With r²SCAN+rVV10, we obtain for wurtzite GaN with Lu on 8.33% of the cation sites ((0001) film at +2% biaxial strain, one quasi-random Ga44Lu4N48 cell) a volume per cation site of 24.02 Å³, a c/a ratio of 1.564, a mean internal parameter u of 0.3847 and a mean in-plane stress (positive if tensile) of 7.4 GPa.
Calculations on monoclinic P21/c ZrO<sub>2</sub> with uncompensated V_O on 1.56% of the O sites (sharing the in-plane lattice of the polar phase's (111) film at 0% biaxial strain, in the orientation where its own energy is lowest, Zr<sub>32</sub>O<sub>63</sub> computational cell) with r²SCAN+rVV10 (remark: the monoclinic phase is strongly distorted) yield a volume per cation site of 35.54 Å³ and a mean in-plane stress (positive if tensile) of 3.2 GPa.
Calculations on polar orthorhombic (Pca21) ZrO2 with Y on 3.12% of the cation sites, Sc on 3.12% of the cation sites and compensating vacancies on 1.56% of the O sites (stress-free, one quasi-random Zr30YScO63 cell, uniform polarization reversal with oxygen crossing the cation planes, through Pbcm) with r²SCAN+rVV10 yield a volume per cation site (at the transition state) of 33.35 Å³ and a calculated band gap (at the transition state) of 3.68 eV.
Calculations on tetragonal (P42/nmc) ZrO2 with Y on 6.25% of the cation sites and compensating vacancies on 1.56% of the O sites (clamped to the polar phase's (111) plane at -3% biaxial strain, in its own lowest orientation, one quasi-random Zr30Y2O63 cell) with r²SCAN+rVV10 (remark: the tetragonal cell is distorted, and is tetragonal only on average) yield a volume per cation site of 33.58 Å³ and a mean in-plane stress (positive if tensile) of -4.4 GPa.
With r²SCAN+rVV10, we obtain for wz-AlN:Mg,Zr with 16.7% Mg and 16.7% Zr as percentages of all cation sites ((0001) film, -3% epitaxial strain, one Al<sub>32</sub>Mg<sub>8</sub>Zr<sub>8</sub>N<sub>48</sub> SQS supercell) a volume per cation site of 22.20 Å³, a c/a ratio of 1.647, a mean internal parameter u of 0.3778 and a mean in-plane stress (positive if tensile) of -10.8 GPa.
With r²SCAN+rVV10, we obtain for wurtzite GaN with Gd on 16.7% of the cation sites ((0001) film at -3% biaxial strain, one quasi-random Ga40Gd8N48 cell, uniform polarization reversal through the layered hexagonal structure) (remark: 4f levels left out) a volume per cation site (at the transition state) of 26.33 Å³, a c/a ratio (at the transition state) of 1.871 and a calculated band gap (at the transition state) of 1.48 eV.
Calculations on Sb-doped tetragonal (P42/nmc) ZrO<sub>2</sub> with Sb on 18.8% of cation sites and compensating vacancies on 4.69% of O sites (σ = 0, single SQS configuration, Zr<sub>26</sub>Sb<sub>6</sub>O<sub>61</sub>) with r²SCAN+rVV10 (remark: the tetragonal cell is distorted, and is tetragonal only on average) yield a volume per cation site of 34.65 Å³.
With r²SCAN+rVV10, we obtain for rock salt AlN with Cr on 33.3% of the cation sites (stress-free, one quasi-random Al32Cr16N48 cell) (remark: an electronic state is unsure) a volume per cation site of 17.04 Å³ and a net spin moment of the cell (from a start with parallel spins) of 48 μB.
Calculations on wurtzite AlN with Li on 8.33% of the cation sites and V on 8.33% of the cation sites (stress-free, one quasi-random Al40Li4V4N48 cell) with r²SCAN+rVV10 (remark: only r2SCAN+rVV10 found the lowest electronic state) yield a volume per cation site of 21.02 Å³, a c/a ratio of 1.575 and a mean internal parameter u of 0.3881.
Calculations on wz-GaN:Ca,Hf with 16.7% Ca and 16.7% Hf as percentages of all cation sites ((0001) film, -2% epitaxial strain, one Ga<sub>32</sub>Ca<sub>8</sub>Hf<sub>8</sub>N<sub>48</sub> SQS supercell) with r²SCAN+rVV10 yield a volume per cation site of 25.12 Å³, a c/a ratio of 1.643, a mean internal parameter u of 0.3770 and a mean in-plane stress (positive if tensile) of -5.4 GPa.
With r²SCAN+rVV10, we obtain for the noncentrosymmetric orthorhombic Pca2₁ polymorph of HfO<sub>2</sub> ((011)-oriented film, +1% biaxial strain) a volume per cation site of 33.49 Å³, a mean polar displacement of the anions from their fluorite sites of 0.279 Å and a mean in-plane stress (positive if tensile) of 3.8 GPa.
Calculations on wz-AlN:Zn,Ta with 4.17% Zn and 2.08% Ta as percentages of all cation sites (0 GPa, one Al<sub>45</sub>Zn<sub>2</sub>TaN<sub>48</sub> quasirandom supercell, spatially uniform +P to −P switching through P6_3/mmc) with r²SCAN+rVV10 yield a volume per cation site (at the transition state) of 19.85 Å³, a c/a ratio (at the transition state) of 1.300 and a calculated band gap (at the transition state) of 2.46 eV.
Calculations on Hf<sub>0.5</sub>Zr<sub>0.5</sub>O<sub>2</sub>:Y (Pca2₁, 6.25% cation-site substitution, 1.56% of O sites vacant for charge balance) ((111) film, +2% epitaxial strain, one Hf<sub>15</sub>Zr<sub>15</sub>Y<sub>2</sub>O<sub>63</sub> SQS supercell) with r²SCAN+rVV10 yield a volume per cation site of 34.61 Å³, a mean polar displacement of the anions from their fluorite sites of 0.248 Å and a mean in-plane stress (positive if tensile) of 6.3 GPa.
With r²SCAN+rVV10, we obtain for antipolar orthorhombic (Pbca) HfO<sub>2</sub> doped with 3.12 cat.% Ca, charge-compensated by oxygen vacancies on 1.56% of the O sites (on a (111) polar-phase template at +1% epitaxial strain, in its own energetically favored orientation, one Hf<sub>31</sub>CaO<sub>63</sub> quasirandom configuration) a volume per cation site of 33.60 Å³ and a mean in-plane stress (positive if tensile) of 4.9 GPa.
Calculations on the polar Pca2₁ phase of ZrO<sub>2</sub> with 6.25 cat.% La and compensating vacancies on 1.56% of O sites, the La filling adjacent cation planes perpendicular to b in turn (no applied stress, Zr<sub>30</sub>La<sub>2</sub>O<sub>63</sub> supercell, polarity inversion in 32 f.u. via the lowest-energy unconstrained route found) with r²SCAN+rVV10 yield a volume per cation site (at the transition state) of 34.71 Å³ and a calculated band gap (at the transition state) of 4.14 eV.
Calculations on w-AlN:Er with Er at 25% of cation sites (cell relaxed to zero stress, single Al<sub>36</sub>Er<sub>12</sub>N<sub>48</sub> SQS, lowest-energy polarization inversion path found with no imposed uniformity, 48 f.u.) with r²SCAN+rVV10 (remark: 4f levels left out) yield a volume per cation site (at the transition state) of 24.24 Å³, a c/a ratio (at the transition state) of 1.585 and a calculated band gap (at the transition state) of 3.12 eV.
With r²SCAN+rVV10, we obtain for ZB AlN containing 4.17% lanthanum (cation basis) (σ = 0, single SQS configuration, Al<sub>46</sub>La<sub>2</sub>N<sub>48</sub>) a volume per cation site of 21.51 Å³.
With r²SCAN+rVV10, we obtain for HfO<sub>2</sub>:Sr (Pca2₁, 3.12% cation-site substitution, 1.56% of O sites vacant for charge balance) (biaxially strained (0%) (111) film, single Hf<sub>31</sub>SrO<sub>63</sub> SQS, coherent polarization reversal by exchange of the polar and nonpolar spacer layers) (remark: another path to the same state is lower) a volume per cation site (at the transition state) of 34.82 Å³ and a calculated band gap (at the transition state) of 4.23 eV.
Calculations on polar orthorhombic (Pca21) ZrO2 ((001) film at -2% biaxial strain, uniform polarization reversal through the tetragonal structure) with r²SCAN+rVV10 yield a volume per cation site (at the transition state) of 33.04 Å³ and a calculated band gap (at the transition state) of 4.70 eV.
With r²SCAN+rVV10, we obtain for w-AlN with 8.33% Y on the cation sublattice, ordered as complete columns parallel to c (no applied stress, Al<sub>44</sub>Y<sub>4</sub>N<sub>48</sub> supercell, polarity inversion in 48 f.u. via the lowest-energy unconstrained route found) a volume per cation site (at the transition state) of 22.25 Å³, a c/a ratio (at the transition state) of 1.625 and a calculated band gap (at the transition state) of 3.98 eV.
Calculations on Y,Ce-codoped t-Hf<sub>0.5</sub>Zr<sub>0.5</sub>O<sub>2</sub> (P42/nmc) with 12.5% Y and 6.25% Ce on the cation sublattice and 3.12% of O sites vacant for charge compensation (σ = 0, single SQS configuration, Hf<sub>13</sub>Zr<sub>13</sub>Y<sub>4</sub>Ce<sub>2</sub>O<sub>62</sub>) with r²SCAN+rVV10 (remark: the tetragonal cell is distorted, and is tetragonal only on average; nearer to cubic than to tetragonal) yield a volume per cation site of 34.03 Å³.
Calculations on w-Al<sub>0.83</sub>Sc<sub>0.17</sub>N:La with La at 12.5% of cation sites (cell relaxed to zero stress, single Al<sub>34</sub>Sc<sub>8</sub>La<sub>6</sub>N<sub>48</sub> SQS, lowest-energy polarization inversion path found with no imposed uniformity, 48 f.u.) with r²SCAN+rVV10 yield a volume per cation site (at the transition state) of 24.47 Å³, a c/a ratio (at the transition state) of 1.562 and a calculated band gap (at the transition state) of 2.54 eV.
With r²SCAN+rVV10, we obtain for ZnO, layered hexagonal, buckling suppressed by constraint, cation-site dopants Li (8.33%) and In (8.33%) (σ = 0, single SQS configuration, Zn<sub>40</sub>Li<sub>4</sub>In<sub>4</sub>O<sub>48</sub>) a volume per cation site of 22.82 Å³ and a c/a ratio of 1.301.
With r²SCAN+rVV10, we obtain for Sc-substituted wurtzite AlN (50% of all cation sites) with substitution limited to every second c-plane cation layer (variable-cell relaxation to zero stress, Al<sub>24</sub>Sc<sub>24</sub>N<sub>48</sub> supercell) a volume per cation site of 24.57 Å³, a c/a ratio of 1.550 and a mean internal parameter u of 0.3912.
Calculations on HfO<sub>2</sub>:Gd (Pca2₁, 6.25% cation-site substitution, 1.56% of O sites vacant for charge balance) ((111) film, 0% epitaxial strain, one Hf<sub>30</sub>Gd<sub>2</sub>O<sub>63</sub> SQS supercell) with r²SCAN+rVV10 yield a volume per cation site of 33.58 Å³, a mean polar displacement of the anions from their fluorite sites of 0.273 Å and a mean in-plane stress (positive if tensile) of 0.2 GPa.
Calculations on w-ZnO:Mg with Mg at 50% of cation sites ((0001) layer, -2% biaxial strain, one quasi-random Zn<sub>24</sub>Mg<sub>24</sub>O<sub>48</sub> structure, lowest polarization-inversion path found with no constraint on the path, 48 formula units) with r²SCAN+rVV10 yield a volume per cation site (at the transition state) of 23.47 Å³, a c/a ratio (at the transition state) of 1.682 and a calculated band gap (at the transition state) of 2.41 eV.
With r²SCAN+rVV10, we obtain for wz-ZnO:Li,Y with 4.17% Li and 4.17% Y as percentages of all cation sites (σ = 0, single SQS configuration, Zn<sub>44</sub>Li<sub>2</sub>Y<sub>2</sub>O<sub>48</sub>) a volume per cation site of 23.68 Å³, a c/a ratio of 1.596 and a mean internal parameter u of 0.3827.
Calculations on zinc blende Al0.67Sc0.33N with Mg on 8.33% of the cation sites and O on 8.33% of the anion sites (stress-free, one quasi-random Al28Sc16Mg4N44O4 cell) with r²SCAN+rVV10 yield a volume per cation site of 23.54 Å³.
With r²SCAN+rVV10, we obtain for Ce-alloyed polar Pca2₁ HfO<sub>2</sub> with Ce on 6.25% of cation sites ((001) film, -1% biaxial strain, Hf<sub>30</sub>Ce<sub>2</sub>O<sub>64</sub> SQS cell, homogeneous polarization switching via Pbcm with O crossing the cation planes) a volume per cation site (at the transition state) of 32.69 Å³ and a calculated band gap (at the transition state) of 2.32 eV.
Calculations on wz-Al<sub>0.75</sub>Sc<sub>0.25</sub>N with Ge and compensating vacancies on 18.8% and 6.25% of the cation lattice sites, respectively (σ = 0, single SQS configuration, Al<sub>24</sub>Sc<sub>12</sub>Ge<sub>9</sub>N<sub>48</sub>) with r²SCAN+rVV10 yield a volume per cation site of 22.76 Å³, a c/a ratio of 1.527 and a mean internal parameter u of 0.4046.
With r²SCAN+rVV10, we obtain for wurtzite GaN with B on 8.33% of the cation sites ((0001) film at +2% biaxial strain, one quasi-random Ga44B4N48 cell) a volume per cation site of 22.19 Å³, a c/a ratio of 1.582, a mean internal parameter u of 0.3812 and a mean in-plane stress (positive if tensile) of 8.7 GPa.
Calculations on w-BeO:Zn with Zn at 50% of cation sites (σ = 0, single SQS configuration, Be<sub>24</sub>Zn<sub>24</sub>O<sub>48</sub>) with r²SCAN+rVV10 yield a volume per cation site of 18.13 Å³, a c/a ratio of 1.604 and a mean internal parameter u of 0.3795.